DFT results

| compound | case | method | angle of the motion from the c axis (for the defect's F) [degrees] |
|---|---|---|---|
| wurtzite gallium mononitride | pair made of interstitial F and S substituting for N, charge 0, Cs symmetry, local vibrational mode: the 4th highest of 7, in a phonon gap | r²SCAN | 88 |